First-principles data

Calculations on SrMg2(PO4)2 (P-3) with r2SCAN yield a Frohlich binding (hole) of 671 meV and a Frohlich binding (electron) of 173 meV. With r2SCAN, we obtain for cubic BP a Frohlich binding (hole) of 1 meV and a Frohlich binding (electron) of 1 meV. Calculations on sanmartinite (WZnO4) with r2SCAN yield a Frohlich binding (hole) of 204 meV and a Frohlich binding (electron) of 177 meV. With r2SCAN, we obtain for MgCN2 (R-3m, No. 166) a Frohlich binding (hole) of 235 meV and a Frohlich binding (electron) of 195 meV. With r2SCAN, we obtain for zinc-blende MgSe (F-43m) a Frohlich binding (hole) of 79 meV and a Frohlich binding (electron) of 30 meV. Calculations on HgCdTe2 (P-4m2) with r2SCAN yield a Frohlich binding (hole) of 9 meV and a Frohlich binding (electron) of 3 meV. With r2SCAN, we obtain for Mg2SnSiP4 (I-4) a Frohlich binding (hole) of 23 meV and a Frohlich binding (electron) of 17 meV. Calculations on DyTlP2Se6 (P21, No. 4) with r2SCAN yield a Frohlich binding (hole) of 26 meV and a Frohlich binding (electron) of 30 meV. Calculations on PdFr2Cl6 (Fm-3m, No. 225) with r2SCAN yield a Frohlich binding (hole) of 81 meV and a Frohlich binding (electron) of 44 meV. With r2SCAN, we obtain for PdNa2C2 (P-3m1, No. 164) a Frohlich binding (hole) of 46 meV and a Frohlich binding (electron) of 18 meV. Calculations on NbCu3Se2S2 (Cmm2, No. 35) with r2SCAN yield a Frohlich binding (hole) of 4 meV and a Frohlich binding (electron) of 5 meV. With r2SCAN, we obtain for Al4SrO7 (C2/c, No. 15) a Frohlich binding (hole) of 470 meV and a Frohlich binding (electron) of 151 meV.